DFT results

r2SCAN run on Zn3TeS2 (No. 9) finished: bulk modulus = 66 GPa
r2SCAN run on WTiN2 (No. 44) finished: bulk modulus = 350 GPa
r2SCAN run on LaMn2Si2 (I4/mmm) finished: bulk modulus = 87 GPa
r2SCAN run on Cr4FeNaS8 (No. 8) finished: bulk modulus = 57 GPa
PBEsol run on Al4CrC4 (No. 11) finished: bulk modulus = 172 GPa
r2SCAN run on Mg19SiN10S2 (P63/mmc) finished: bulk modulus = 101 GPa
r2SCAN run on Mg2CoB2 (Pbam) finished: bulk modulus = 89 GPa
r2SCAN run on BeLi2Cl4 (No. 122) finished: bulk modulus = 16 GPa